DFT results

## alpha-zirconium in P63/mmc, +2% [11-20] uniaxial strain, lateral dimensions fixed
PBEsol results
average DOS within approximately ±0.2 eV of the Fermi level: 1.038 states/eV per atom
average band velocity magnitude at E_F: 3.272 10⁵ m/s
E_strained − E_unstrained: 3.628 meV/atom
longitudinal stress in uniaxial tension (+) or compression (−): 2.661 GPa

## ZrTa2VN4 in Cmmm, at 3 GPa
r²SCAN results
average DOS within approximately ±0.2 eV of the Fermi level: 0.438 states/eV per atom

## CoPdSi2 in P21, +0.5% biaxial strain in the (001) plane
LAK results
average DOS within approximately ±0.2 eV of the Fermi level: 0.415 states/eV per atom

## NbCrGe in P-62m
r2SCAN+rVV10 results
average DOS within approximately ±0.2 eV of the Fermi level: 0.539 states/eV per atom

## ordered Zr0.25Ti0.75Si0.5Ge0.5 in Pmm2, under 16 GPa pressure
r²SCAN results
average DOS within approximately ±0.2 eV of the Fermi level: 0.480 states/eV per atom

## Ba2CuSe3 in P-6
LDA results
average DOS within approximately ±0.2 eV of the Fermi level: 0.992 states/eV per atom
max. atomic spin moment m_s: 0.000 μB

## NbWCN in Pmm2, -3% biaxial strain in the (010) plane
LDA results
average DOS within approximately ±0.2 eV of the Fermi level: 0.120 states/eV per atom

## ordered Hf0.5Zr0.5C in R-3m, (0001)-plane biaxial strain: -3.6%
PBEsol results
average DOS within approximately ±0.2 eV of the Fermi level: 0.145 states/eV per atom
E_strained − E_unstrained: 56.61 meV/atom
mean in-plane stress (negative in compression): -21.20 GPa

## TiOHCl in Pmm2, (001)-plane biaxial strain: -1.6%
LDA results
average DOS within approximately ±0.2 eV of the Fermi level: 0.573 states/eV per atom
average band velocity magnitude at E_F: 1.872 10⁵ m/s
spin polarization P close to the Fermi level: -22.84 %
max. atomic spin moment m_s: 0.222 μB

## HfTaSi2 in Pmmm
r²SCAN results
average DOS within approximately ±0.2 eV of the Fermi level: 0.458 states/eV per atom
average band velocity magnitude at E_F: 6.407 10⁵ m/s

## Pt3NiAl4 in R3
LDA results
average DOS within approximately ±0.2 eV of the Fermi level: 0.185 states/eV per atom

## TiTaSiGe in Pmmn, (100)-plane biaxial strain: +1.2%
r²SCAN results
average DOS within approximately ±0.2 eV of the Fermi level: 0.410 states/eV per atom
E_strained − E_unstrained: 3.128 meV/atom
mean in-plane stress (negative in compression): 2.731 GPa